Computed values

[DD-r2SCAN] MgO (Fm-3m), Li on Mg's site next to Na on Mg's site, in its lowest form at each charge (remark: not checked against measurements): V_rel (q = 0) = 6.5 Å³
[DFT-HSE06] Si, complex formed by a nitrogen interstitial and antimony at a substitutional site, in its lowest form at each charge: V_rel (q = 0) = 18.8 Å³, biaxial strain coefficient of the defect formation energy ((001) plane, tensile positive), lowest value over all orientations, charge state 0 = -172 meV/%, upper bound over defect orientations of the formation energy change per unit tensile biaxial strain in the (001) plane, defect charge 0 = -91 meV/%, lowest slope of formation energy vs. tensile strain among defect orientations, uniaxial stress along [110], charge 0 = -120 meV/%, strain derivative of the defect formation energy for uniaxial stress along [110] (tensile strain positive), charge state 0, maximum over defect orientations = -16 meV/%
[DFT-r2SCAN] RuO2 (P42/mnm), one He atom captured by the O monovacancy, He next to 3 Ru and 1 O (remark: run without spin, though r2SCAN would give the crystal moments; rough, from a coarse k-mesh): defect relaxation volume = 3.4 Å³
[DFT-r2SCAN] CdTe, titanium dopant on a cadmium site, in its lowest form at each charge (remark: not checked against measurements): trace of the relaxation volume tensor for q = +1, E_F at the VBM = -0.8 Å³, defect relaxation volume in charge state +1 at E_F = E_CBM = 12.0 Å³, (dE_f/dε_∥)_min over orientations, (001) biaxial strain, tension positive, q = +1, E_F = E_VBM = -3 meV/%, maximum dE_f/dε over defect orientations for biaxial tensile strain in the (001) plane, q = +1, E_F at the VBM = 9 meV/%, strain derivative of the defect formation energy for uniaxial stress along [110] (tensile strain positive), charge state +1, E_F at the VBM, minimum over defect orientations = -1 meV/%, maximum strain derivative of the defect formation energy over orientations, uniaxial tension along [110], charge state +1, Fermi level at the VBM = 4 meV/%
[DFT-r2SCAN] GaSb, gallium vacancy, in its lowest form at each charge (remark: the spin is unsure; not checked against measurements): trace of the relaxation volume tensor for q = -1, E_F at the VBM = -22.6 Å³, defect relaxation volume in charge state -1 at E_F = E_CBM = -45.2 Å³, biaxial strain coefficient of the formation energy ((001) plane, tensile strain positive) in charge state -1, Fermi energy at the valence-band maximum = 87 meV/%, strain derivative of the defect formation energy for uniaxial stress along [110] (tensile strain positive), charge state -1, E_F at the VBM, minimum over defect orientations = 20 meV/%, maximum strain derivative of the defect formation energy over orientations, uniaxial tension along [110], charge state -1, Fermi level at the VBM = 65 meV/%
[DFT-PBEsol] AlAs, sulfur interstitial, in the lowest form on its migration path (remark: not checked against measurements): V_rel (q = 0) = 18.7 Å³
[DD-r2SCAN] low quartz (SiO2), complex formed by a nitrogen dopant on an oxygen site and a magnesium dopant on a silicon site, in its lowest form at each charge (remark: not checked against measurements): V_rel (q = 0) = -13.1 Å³
[DFT-PBEsol] α-quartz GeO2 (P3121), fluorine interstitial, in the lowest form on its migration path (remark: a rival form or path lies close; not checked against measurements): trace of the relaxation volume tensor for q = +1, E_F at the VBM = 8.2 Å³, defect relaxation volume in charge state +1 at E_F = E_CBM = 13.2 Å³
[DFT-r2SCAN] ZnTe, complex formed by a tellurium vacancy and a phosphorus dopant on a tellurium site, in its lowest form at each charge (remark: not checked against measurements): trace of the relaxation volume tensor for q = +1, E_F at the VBM = 5.1 Å³, defect relaxation volume in charge state +1 at E_F = E_CBM = 21.3 Å³, (dE_f/dε_∥)_min over orientations, (001) biaxial strain, tension positive, q = +1, E_F = E_VBM = -24 meV/%, maximum dE_f/dε over defect orientations for biaxial tensile strain in the (001) plane, q = +1, E_F at the VBM = -10 meV/%, strain derivative of the defect formation energy for uniaxial stress along [110] (tensile strain positive), charge state +1, E_F at the VBM, minimum over defect orientations = -18 meV/%, maximum strain derivative of the defect formation energy over orientations, uniaxial tension along [110], charge state +1, Fermi level at the VBM = -5 meV/%
[DFT-HSE06] zircon-type HfSiO4, complex formed by a nitrogen dopant on an oxygen site and a boron dopant on a silicon site, in its lowest form at each charge (remark: the pair may not be bound; not checked against measurements): trace of the relaxation volume tensor for q = -2, E_F at the VBM = -1.9 Å³, defect relaxation volume in charge state -2 at E_F = E_CBM = -9.8 Å³, biaxial strain coefficient of the formation energy ((001) plane, tensile strain positive) in charge state -2, Fermi energy at the valence-band maximum = 33 meV/%, strain derivative of the defect formation energy for uniaxial stress along [100] (tensile strain positive), charge state -2, E_F at the VBM, minimum over defect orientations = 14 meV/%, maximum strain derivative of the defect formation energy over orientations, uniaxial tension along [100], charge state -2, Fermi level at the VBM = 18 meV/%
[DFT-HSE06] alpha-Al2O3 (R-3c), complex formed by an aluminum vacancy and a zinc dopant on an aluminum site, in its lowest form at each charge (remark: the spin is unsure; not checked against measurements): trace of the relaxation volume tensor for q = -1, E_F at the VBM = 9.3 Å³, defect relaxation volume in charge state -1 at E_F = E_CBM = 1.1 Å³
[DFT-HSE06] rhombohedral LaAlO3 (R-3c), F on O's site next to a vacancy of Al, in its lowest form at each charge (remark: rough, as the host's stress is far from linear; not checked against measurements): trace of the relaxation volume tensor for q = -2, E_F at the VBM = 7.4 Å³, defect relaxation volume in charge state -2 at E_F = E_CBM = 10.3 Å³, biaxial strain coefficient of the formation energy ((001) plane, tensile strain positive) in charge state -2, Fermi energy at the valence-band maximum = -147 meV/%, strain derivative of the defect formation energy for uniaxial stress along [100] (tensile strain positive), charge state -2, E_F at the VBM, minimum over defect orientations = -50 meV/%, maximum strain derivative of the defect formation energy over orientations, uniaxial tension along [100], charge state -2, Fermi level at the VBM = -17 meV/%
[DD-r2SCAN] cubic BAs (F-43m), beryllium dopant on a boron site, in its lowest form at each charge (remark: not checked against measurements): trace of the relaxation volume tensor for q = -1, E_F at the VBM = 5.4 Å³, defect relaxation volume in charge state -1 at E_F = E_CBM = 6.5 Å³, biaxial strain coefficient of the formation energy ((001) plane, tensile strain positive) in charge state -1, Fermi energy at the valence-band maximum = -76 meV/%, rate of change of formation energy with axial tensile strain, stress applied along [110] only, charge -1, electron chemical potential at the valence band maximum = -37 meV/%
[DFT-r2SCAN] zircon (ZrSiO4), complex formed by an oxygen vacancy and a phosphorus dopant on a silicon site, in its lowest form at each charge (remark: not checked against measurements): trace of the relaxation volume tensor for q = +1, E_F at the VBM = -3.8 Å³, defect relaxation volume in charge state +1 at E_F = E_CBM = 0.6 Å³, biaxial strain coefficient of the formation energy ((001) plane, tensile strain positive) in charge state +1, Fermi energy at the valence-band maximum = 24 meV/%, strain derivative of the defect formation energy for uniaxial stress along [100] (tensile strain positive), charge state +1, E_F at the VBM, minimum over defect orientations = 3 meV/%, maximum strain derivative of the defect formation energy over orientations, uniaxial tension along [100], charge state +1, Fermi level at the VBM = 20 meV/%
[DFT-r2SCAN] c-BN, complex formed by a silicon dopant on a boron site and a magnesium dopant on a boron site, in its lowest form at each charge (remark: not checked against measurements): trace of the relaxation volume tensor for q = +1, E_F at the VBM = 16.7 Å³, defect relaxation volume in charge state +1 at E_F = E_CBM = 17.3 Å³, (dE_f/dε_∥)_min over orientations, (001) biaxial strain, tension positive, q = +1, E_F = E_VBM = -649 meV/%, maximum dE_f/dε over defect orientations for biaxial tensile strain in the (001) plane, q = +1, E_F at the VBM = -629 meV/%, strain derivative of the defect formation energy for uniaxial stress along [110] (tensile strain positive), charge state +1, E_F at the VBM, minimum over defect orientations = -343 meV/%, maximum strain derivative of the defect formation energy over orientations, uniaxial tension along [110], charge state +1, Fermi level at the VBM = -289 meV/%
[DD-r2SCAN] monoclinic Ga2O3, complex formed by a lithium dopant on a gallium site and an iron dopant on a gallium site, in its lowest form at each charge (remark: not checked against measurements): V_rel (q = 0) = 0.0 Å³
[RPBE] rock-salt TaC (Fm-3m), hafnium dopant on a tantalum site (remark: not checked against measurements): defect relaxation volume = 2.4 Å³, biaxial strain coefficient of the formation energy, (001) plane, tensile strain positive = -76 meV/%, strain derivative of the defect formation energy under uniaxial tension along [100] = -32 meV/%
[DD-r2SCAN] monoclinic HfO2 (P21/c), complex formed by a copper interstitial and a barium dopant on a hafnium site, in its lowest form at each charge (remark: not checked against measurements): V_rel (q = 0) = 26.6 Å³
[DFT-HSE06] zinc-blende SiC, complex formed by a boron dopant on a carbon site and an aluminum dopant on a silicon site, in its lowest form at each charge (remark: the pair may not be bound; not checked against measurements): trace of the relaxation volume tensor for q = -2, E_F at the VBM = 9.2 Å³, defect relaxation volume in charge state -2 at E_F = E_CBM = 10.0 Å³, biaxial strain coefficient of the formation energy ((001) plane, tensile strain positive) in charge state -2, Fermi energy at the valence-band maximum = -177 meV/%, strain derivative of the defect formation energy for uniaxial stress along [110] (tensile strain positive), charge state -2, E_F at the VBM, minimum over defect orientations = -97 meV/%, maximum strain derivative of the defect formation energy over orientations, uniaxial tension along [110], charge state -2, Fermi level at the VBM = -91 meV/%
[DFT-r2SCAN] Ge, complex formed by sulfur at a substitutional site and carbon at a substitutional site, in its lowest form at each charge: trace of the relaxation volume tensor for q = +1, E_F at the VBM = -16.0 Å³, defect relaxation volume in charge state +1 at E_F = E_CBM = -8.6 Å³, biaxial strain coefficient of the formation energy ((001) plane, tensile strain positive) in charge state +1, Fermi energy at the valence-band maximum = 93 meV/%, strain derivative of the defect formation energy for uniaxial stress along [110] (tensile strain positive), charge state +1, E_F at the VBM, minimum over defect orientations = -16 meV/%, maximum strain derivative of the defect formation energy over orientations, uniaxial tension along [110], charge state +1, Fermi level at the VBM = 107 meV/%
[DFT-r2SCAN] GaAs, complex formed by a tellurium dopant on an arsenic site and antisite gallium on the arsenic sublattice, in its lowest form at each charge: trace of the relaxation volume tensor for q = -1, E_F at the VBM = 17.5 Å³, defect relaxation volume in charge state -1 at E_F = E_CBM = -0.2 Å³, (dE_f/dε_∥)_min over orientations, (001) biaxial strain, tension positive, q = -1, E_F = E_VBM = -92 meV/%, maximum dE_f/dε over defect orientations for biaxial tensile strain in the (001) plane, q = -1, E_F at the VBM = -87 meV/%, strain derivative of the defect formation energy for uniaxial stress along [110] (tensile strain positive), charge state -1, E_F at the VBM, minimum over defect orientations = -46 meV/%, maximum strain derivative of the defect formation energy over orientations, uniaxial tension along [110], charge state -1, Fermi level at the VBM = -42 meV/%
[DFT-HSE06] GaP, tantalum dopant on a gallium site, in its lowest form at each charge (remark: not checked against measurements): V_rel (q = 0) = 7.1 Å³, rate of change of formation energy with (001) in-plane biaxial tensile strain at charge 0 = -44 meV/%, strain coefficient of the formation energy for uniaxial stress along [110], tension positive, charge state q = 0 = -22 meV/%
[DFT-HSE06] β-Si3N4 (P63/m), complex formed by antisite silicon on the nitrogen sublattice and a magnesium dopant on a silicon site, in its lowest form at each charge (remark: not checked against measurements): trace of the relaxation volume tensor for q = +1, E_F at the VBM = 2.4 Å³, defect relaxation volume in charge state +1 at E_F = E_CBM = 4.7 Å³, biaxial strain coefficient of the formation energy ((001) plane, tensile strain positive) in charge state +1, Fermi energy at the valence-band maximum = -183 meV/%, strain derivative of the defect formation energy for uniaxial stress along [100] (tensile strain positive), charge state +1, E_F at the VBM, minimum over defect orientations = -107 meV/%, maximum strain derivative of the defect formation energy over orientations, uniaxial tension along [100], charge state +1, Fermi level at the VBM = 1 meV/%
[DFT-HSE06] AlN, complex formed by the nitrogen self-interstitial and a hafnium dopant on an aluminum site, in its lowest form at each charge (remark: not checked against measurements): V_rel (q = 0) = 17.0 Å³, rate of change of formation energy with (001) in-plane biaxial tensile strain at charge 0 = -500 meV/%, lowest slope of formation energy vs. tensile strain among defect orientations, uniaxial stress along [100], charge 0 = -182 meV/%, strain derivative of the defect formation energy for uniaxial stress along [100] (tensile strain positive), charge state 0, maximum over defect orientations = -175 meV/%
[DFT-r2SCAN] bromellite (BeO), complex formed by an oxygen vacancy and a lithium dopant on a beryllium site, in its lowest form at each charge (remark: not checked against measurements): V_rel (q = 0) = 4.1 Å³, rate of change of formation energy with (001) in-plane biaxial tensile strain at charge 0 = -101 meV/%, lowest slope of formation energy vs. tensile strain among defect orientations, uniaxial stress along [100], charge 0 = -46 meV/%, strain derivative of the defect formation energy for uniaxial stress along [100] (tensile strain positive), charge state 0, maximum over defect orientations = -34 meV/%
[DFT-r2SCAN] Au (Fm-3m), nitrogen hopping between interstitial positions, at the highest saddle for diffusion in three dimensions, N next to 6 Au (remark: rough, from a coarse k-mesh): defect relaxation volume = 12.2 Å³
[DFT-r2SCAN] Nb (Im-3m), complex formed by a vacancy and a nitrogen interstitial: relaxation volume in a 216-site supercell = -3.3 Å³, nearest defect atom–Nb distance = 2.12 Å, offset of the N atom from the centre of the vacant lattice site = 1.64 Å, Q_Bader(N), defect atom = -1.65 e
[DFT-r2SCAN] ZrB2 (P6/mmm), one F atom captured by the B monovacancy, F next to 3 Zr and 4 B (remark: rough, from a coarse k-mesh): defect relaxation volume = 9.3 Å³
[DFT-r2SCAN] zinc-blende ZnS (F-43m), Ag on Zn's site next to interstitial H, in its lowest form at each charge (remark: the pair may not be bound; not checked against measurements): trace of the relaxation volume tensor for q = -2, E_F at the VBM = 12.4 Å³, defect relaxation volume in charge state -2 at E_F = E_CBM = -6.3 Å³, (dE_f/dε_∥)_min over orientations, (001) biaxial strain, tension positive, q = -2, E_F = E_VBM = -50 meV/%, maximum dE_f/dε over defect orientations for biaxial tensile strain in the (001) plane, q = -2, E_F at the VBM = -47 meV/%, strain derivative of the defect formation energy for uniaxial stress along [110] (tensile strain positive), charge state -2, E_F at the VBM, minimum over defect orientations = -39 meV/%, maximum strain derivative of the defect formation energy over orientations, uniaxial tension along [110], charge state -2, Fermi level at the VBM = -9 meV/%
[DFT-r2SCAN] YSi (Cmcm), off-center Cl on the Y site: relaxation volume in a 192-site supercell = 7.8 Å³, nearest defect atom–Y distance = 2.72 Å, displacement of the Cl defect atom from its site center = 1.33 Å
[DFT-r2SCAN] Al3Ni2 (P-3m1), fluorine interstitial, most stable site, F next to 2 Al, host Ni displaced off the lattice sites (remark: rough, from a coarse k-mesh): defect relaxation volume = 5.9 Å³
[RPBE] Pt (Fm-3m), Rh on Pt's site (remark: the same calculation in PBEsol missed its lab check): defect relaxation volume = -1.6 Å³, biaxial strain coefficient of the formation energy, (111) plane, tensile strain positive = 17 meV/%, strain derivative of the defect formation energy under uniaxial tension along [100] = 4 meV/%